First-principles data

Ca2Rh2Sn (P4/mbm) by r2SCAN => interband ε2 (3 eV) 13, interband ε2 (5 eV) 4.7
CuAu6Sb (P4/mmm) by r2SCAN => volume 17.9 Å³ per atom